## H in W containing 10 ppm Hf at 295 °C
PBE with harmonic solubility and trapping results
log₁₀[KS,app/(mol m⁻³ Pa^−½)]: -9.15

## sodium lutetium gold sulfide (Na5Lu6AuS12) (C2, #5)
r2SCAN meta-GGA results
net magnetic moment μ: 0.0 μB/atom